First-principles data

## Ti6CuTe2(10-10) slab (P-62m, hexagonal), 12.2 Å slab
HSE06 results
remark: doubtful: it includes the strain energy of another functional's geometry
surface energy σ: 1.52 J m⁻²

## Th2S2SeH2, Te_Se in a sheet, site fraction 1/4
PET-OMat-S (machine-learned potential) results
substitution energy: 0.93 eV

## SnGe13C2 (Cm, monoclinic), neutral Va_Ge (site 10 of 13), 48-site supercell
r2SCAN results
mean outward NN displacement Δr around the defect: 0.714 angstrom
maximum displacement of a host atom from its unrelaxed position: 2.569 angstrom

## MgSn2O5 (Cmc2_1, orthorhombic), Cl_O (site 5 of 5), x_Cl = 10%
r2SCAN results
lattice parameter a: 3.924 angstrom
lattice parameter b: 10.54 angstrom
unit-cell parameter c: 11.20 angstrom
average nearest-neighbor distance at the 3-coordinate dopant site: 2.643 angstrom
atomic volume change ΔΩ/Ω_0: 11.12 %

## Au3InSbBi (P21/m)
HLE17 results
DOS within ~0.4 eV of E_F: 0.416 states/eV per atom

## KTlCl2 (R-3m, rhombohedral)
DD-PBE0 results
theoretical widest DOS gap near the Fermi level E_F: 6.084 eV
theoretical electronic gap between occupied and empty levels: 6.084 eV

## ZnGa4As4S (R3m), (11-20) surface, 4.0 Å film
HSE06 results
theoretical minimum vertical band gap: 2.591 eV

## CaPd2PAs (I4mm), Sn substituting for As, 1 in 9
MS1 results
DOS within ~0.4 eV of E_F: 0.403 states/eV per atom

## CoNi3Au2Cu2N2 (Fmmm, orthorhombic)
SevenNet-0 (machine-learned potential) results
Voigt–Reuss–Hill shear modulus: 37.18 GPa
isotropic Young's modulus in the Voigt–Reuss–Hill (VRH) scheme: 103.0 GPa
max. Γ phonon freq. (computed cell): 494.9 1/cm
formation energy referenced to the P4/mmm phases of Ni2AuCuN and Co2AuCuN: -7.283 meV/atom
VRH Poisson's ratio: 0.386
longitudinal acoustic velocity (polycrystalline average): 4.234 km/s

## Sr3AuIn3Ge2 (P-62m), (10-10) surface, 13.0 Å film
HSE06 results
DOS within ~0.2 eV of E_F: 0.335 states/eV per atom

## Mo2Co3Si4(010) slab (Imm2, orthorhombic), 17.3 Å slab
SOGGA results
remark: doubtful: it includes the strain energy of another functional's geometry
surface energy σ: 2.67 J m⁻²

## Fe6Co, (11-20) film, about 10 Å thick ({321} on the underlying cubic axes), with Al for the outermost Fe
HSE06 results
WF: 4.40 eV

## TaCo2Al5 (I4/mmm, tetragonal)
HSE03 results
theoretical E_gap: 0.00 eV

## Sn2SiS4 (Cm, monoclinic)
TASK results
remark: doubtful: the cells may differ in a second way, such as a distortion that only some of them made, so their differences needn't come from the stated change
CBM effective mass: 1.03 m0

## Ta3ReS6Se2 (Cm)
vdW-DF-cx results
DOS within ~0.4 eV of E_F: 0.363 states/eV per atom

## Sr2Au4Zn3Ga (P-4m2, tetragonal), neutral Zn_Au (site 1 of 3), relative to the pure elements, supercell of 30 atoms
r2SCAN results
energy of formation: 0.72 eV